Computed values

PBE0-D3(BJ)//ωB97X-D3(BJ) gives the reaction AlCl(AsH3)(g) → Al(AsH3)(g) + Cl(g) (remark: not checked against measurements) a bond dissociation energy D_0 of 4.90 eV.
PBE0-D3(BJ)//ωB97X-D3(BJ) predicts that the gas-phase dissociation PdCp(allyl) → PdCp + allyl (remark: not checked against measurements; a structure keeps a stray imaginary mode) has a bond dissociation energy D_0 of 2.93 eV.
r2SCAN-D4//ωB97X-D3(BJ) predicts that the gas-phase dissociation (COF)2 → FCO + FCO (parent molecule: oxalyl fluoride) (remark: not checked against measurements) has a bond dissociation energy D_0 of 3.45 eV.
ωB97M-V//ωB97X-D3(BJ) gives the gas-phase dissociation Zn(OH)(iPr-amd) → Zn(iPr-amd) + OH (iPr-amd: N,N'-diisopropylacetamidinato) (remark: not checked against measurements) a bond dissociation energy D_0 of 4.29 eV.
CCSD(T)//ωB97X-D3(BJ) predicts that the gas-phase dissociation MoOS → MoO + S (remark: not checked against measurements; some of this molecule's thresholds have a large triples correction) has a bond dissociation energy D_0 of 4.81 eV.
B2GP-PLYP-D3(BJ)//ωB97X-D3(BJ) gives the reaction B(AsH3)(g) → B(g) + AsH3(g) (remark: not checked against measurements) a bond dissociation energy D_0 of 0.22 eV.
PBE0-D3(BJ)//ωB97X-D3(BJ) predicts that the reaction CoOI2(g) → CoI2(g) + O(g) (remark: not checked against measurements; a ground state's spin is unsure; an electronic state is unsure) has a bond dissociation energy D_0 of 1.87 eV.
ωB97M-V//ωB97X-D3(BJ) predicts that the reaction MoOF3(g) → MoOF2(g) + F(g) (remark: not checked against measurements) has a bond dissociation energy D_0 of 4.61 eV.
r2SCAN-D4//ωB97X-D3(BJ) gives the reaction SiHClI(g) → SiHCl(g) + I(g) (remark: not checked against measurements) a bond dissociation energy D_0 of 2.25 eV.
B2GP-PLYP-D3(BJ)//ωB97X-D3(BJ) gives the gas-phase dissociation ClO3F → ClO3 + F (remark: not checked against measurements) a bond dissociation energy D_0 of 2.58 eV.
ωB97M-V//ωB97X-D3(BJ) gives the gas-phase dissociation CF3NO → CF3 + NO (parent molecule: trifluoronitrosomethane) (remark: not checked against measurements) a bond dissociation energy D_0 of 1.74 eV.
r2SCAN-D4//ωB97X-D3(BJ) gives the reaction SbOBr3(g) → SbOBr2(g) + Br(g) (remark: not checked against measurements) a bond dissociation energy D_0 of 2.18 eV.
r2SCAN-D4//ωB97X-D3(BJ) gives the reaction CHClI(g) → CHCl(g) + I(g) (remark: not checked against measurements; a ground state's spin is unsure) a bond dissociation energy D_0 of 2.51 eV.
r2SCAN-D4//ωB97X-D3(BJ) predicts that the gas-phase dissociation iPr-fmd → (CH3)2CHNCH + NiPr (parent molecule: the neutral radical of the N,N'-diisopropylformamidinato ligand) (remark: not checked against measurements) has a bond dissociation energy D_0 of 3.58 eV.
CCSD(T)//ωB97X-D3(BJ) gives the gas-phase dissociation GaHF → GaH + F (remark: not checked against measurements) a bond dissociation energy D_0 of 4.00 eV.
r2SCAN-D4//ωB97X-D3(BJ) gives the gas-phase dissociation AlCl2(NMe3) → AlCl(NMe3) + Cl (remark: not checked against measurements) a bond dissociation energy D_0 of 4.08 eV.
B2GP-PLYP-D3(BJ)//ωB97X-D3(BJ) gives the gas-phase dissociation LuCl3 → LuCl2 + Cl (remark: not checked against measurements) a bond dissociation energy D_0 of 5.13 eV.
ωB97M-V//ωB97X-D3(BJ) gives the gas-phase dissociation Ni(EtCp)F → Ni(EtCp) + F (remark: not checked against measurements) a bond dissociation energy D_0 of 5.19 eV.
r2SCAN-D4//ωB97X-D3(BJ) gives the reaction IrH(CO)(g) → Ir(CO)(g) + H(g) (remark: not checked against measurements; includes a large, rough spin-orbit shift) a bond dissociation energy D_0 of 2.80 eV.
PBE0-D3(BJ)//ωB97X-D3(BJ) gives the gas-phase dissociation SnH2(OMe) → SnH(OMe) + H (remark: not checked against measurements) a bond dissociation energy D_0 of 1.48 eV.
r2SCAN-D4//ωB97X-D3(BJ) predicts that the gas-phase dissociation SnCl3(OPh) → SnCl2(OPh) + Cl (remark: not checked against measurements) has a bond dissociation energy D_0 of 3.26 eV.
ωB97M-V//ωB97X-D3(BJ) predicts that the gas-phase dissociation BMe2(NH3) → BMe2 + NH3 (remark: not checked against measurements) has a bond dissociation energy D_0 of 0.78 eV.
ωB97M-V//ωB97X-D3(BJ) predicts that the gas-phase dissociation HfClBr → HfBr + Cl (remark: not checked against measurements; spin-contaminated) has a bond dissociation energy D_0 of 5.30 eV.
ωB97M-V//ωB97X-D3(BJ) gives the BH + AsH3 dissociation channel of the isolated BH(AsH3) molecule (remark: not checked against measurements; a ground state's spin is unsure; a species has a lower, rearranged form; the neutral has a lower form) a bond dissociation energy D_0 of 0.16 eV.